* Cu2O (No. 224), H_i, M_tot = 0 μ_B at q = +1, M_tot = 1 μ_B at q = 0, metastable state at q = +1: r2SCAN + one-dimensional multiphonon theory with HSE06 coupling (remark: from an extrapolated curve; other routes probably dominate; such values missed their lab check badly, and real capture can be far faster) electron capture cross-section σn at 300 K via direct multiphonon emission, defect charge q = +1 before capture 8.7e-22 cm²
* elementary step SiH2I2(ads) → SiH2I(ads) + I(ads) on Ni-terminated δ-Ni2Si(100) (cell axes b < a < c) at Ni precoverage of 22.9 nm⁻², simulation cell of 1.05 nm² in the surface plane: optB88-vdW//rev-vdW-DF2 (remark: the same calculation in rev-vdW-DF2 missed its lab check on clean surfaces' barriers; the saddle is mainly another motion than the bond's breaking; further bonds break past the saddle) ETS − E(gas-phase reactant) -1.53 eV
* BN (F-43m), N on B's site, net spin 1 μB at charge -1 and 0 μB at charge -2, in a metastable form at charge -2: r²SCAN (remark: such barriers missed their lab check, and real ones can be far lower) height of the crossing point above the initial-state minimum in the configuration coordinate diagram, electron capture at q = -1 0.10 eV, Marcus activation energy for electron capture by the defect in charge state -1 0.10 eV
* 4H-CSi, pair made of a boron atom occupying a carbon lattice site and a vanadium atom occupying a silicon lattice site, 4H polytype, charge 0, on the C site with 4 Si at 1.89 Å and the Si site with 4 C at 1.88 to 1.89 Å, atom: V with 1 B at 1.94 Å and 3 C at 1.94 Å, part of the defect: r²SCAN V Bader charge q (ground state) 1.41 e